DFT results

Ga/F co-substituted polar orthorhombic Hf₀.₅Zr₀.₅O₂, Ga at 3.12% of the cation sublattice and F at 1.56% of the anion sublattice, cell and ions relaxed to zero stress, single Zr₁₆Hf₁₅GaO₆₃F SQS cell / r2SCAN+rVV10 / mean Bader charge on Ga atoms 2.01 e / mean Bader charge on Hf atoms 2.73 e / mean Bader charge on Zr atoms 2.69 e / mean Bader charge on O atoms -1.35 e / mean Bader charge on F atoms -0.81 e
bilayer-stepped 4H-SiC(0001̄), otherwise H-saturated, reaction CH3* + H* → CH2* + H2(g) (elimination from an adsorbed fragment; the group's H leaves with the other site's H, and its C atom bonds to that site) at two neighbouring atoms of a step's edge (Si-CH3 and Si-H), 2.62 nm² slab cell / HSE06-D3(BJ)//r2SCAN+rVV10 (remark: not checked against measurements) / reaction energy including product desorption 2.82 eV / reaction energy to the adsorbed products, before desorption 2.75 eV / energy required to desorb the gaseous product 0.07 eV
vapor-phase conversion of WOCl₄ and AlH₃ into WH(O)Cl₃ and AlH₂Cl by exchange of ligands / ωB97X-D3(BJ) / molar reaction entropy ΔrS at T = 298 K and p = 1 bar 32.0 J/(mol K) / reaction zero-point energy change ΔE_ZPE 7.1 kJ mol⁻¹
α-quartz SiO2 (P3221), Nb on Si's site / r2SCAN with HSE06 band edges (remark: this method missed its lab check on levels) / zero-phonon line energy E_ZPL for capture of a hole by the defect with charge 0 4.85 eV / E_rel (h⁺ capture at q = 0) 1.58 eV / average phonon energy for hole capture in charge state 0 86 meV / S (Huang–Rhys, lower bound) for h⁺ capture at q = 0 18.4 / classical NMP hole-capture barrier (initial charge state 0) 1.70 eV / emission FWHM at 300 K for hole capture in charge state 0 0.90 eV
amorphous 1:3:6 indium-gallium-zinc oxide, O atom (bonded to 2 Ga and 2 Zn; 2.51 Å from the defect) at an O vacancy (charge +2; the missing O was bonded to 1 Ga and 2 Zn; nearest metals Zn at 1.9 Å, Ga at 2.4 Å, Zn at 2.5 Å, Ga at 2.8 Å and Zn at 3.6 Å) / LAK on r2SCAN geometries (remark: such values missed their lab check; a learned potential made the glass) / ¹⁷O quadrupolar coupling constant C_Q 2.25 MHz
ordinary near-interfacial Si–Si bond in a SiO₂-on-Si₀.₇₅Ge₀.₂₅(001) stack (Si₀.₇₅Ge₀.₂₅ strained to a∥ = a_Si), 1.6 Å into the Si0.75Ge0.25 from interface 1, total charge 0, reaction: Si-Si + H2 → Si-H + H-Si / HSE06 (remark: one path at one site in one model; the reactants have a lower arrangement; not checked against measurements) / relative energy of the initial state (zero: separated neutral site and H₂ gas molecule) 0.80 eV
O vacancy in the near-interface region of SiO₂ on polar-face GaN, a-SiO₂/GaN(0001̄) N-face, interface 2, 1.4 Å into the a-SiO₂, site bonded to 2 Si / TASK (remark: one site in one model; includes a wider rearrangement of the stack; not converged with the cell's size; the same calculation in HSE06 missed its lab check) / defect transition level (+2/0) above EV of GaN 2.19 eV
substitutional chlorine impurity (Cl_O) in low-density (5.24 g cm⁻³) amorphous InGaZnO₄, O site with Ga–O = 1.82 Å, Zn–O = 1.90 Å and In–O = 2.11 Å before defect formation / r²SCAN (remark: a learned potential made the glass; not checked against measurements; one site in one model) / ΔE for filling V_O with ½Cl₂ (q = 0 → +1, EF = E_CBM, negative if favorable) -2.30 eV / ΔE for filling V_O with ½Cl₂ (q = +2 → +1, EF = E_CBM, negative if favorable) -2.82 eV